Formula & Space group & Theory & D(EF) with spin-orbit interaction [per eV per atom] \\
\hline
Sc2AlSn2 & Immm & DFT-r2SCAN & 0.49 \\